First-principles data

According to WC, MoCo4Cu intermetallic (I422) has a total magnetic moment per atom of 0.51 μB per atom.
According to DFT-PBEsol, barium nickel oxide (Ba3NiO4) (R-3c) ((0001) in-plane biaxial strain of +1%, no out-of-plane cell relaxation) has a largest local magnetic moment (spin contribution) of 1.250 μ_B and an average in-plane stress (σxx + σyy)/2 (tensile > 0) of 2.039 GPa.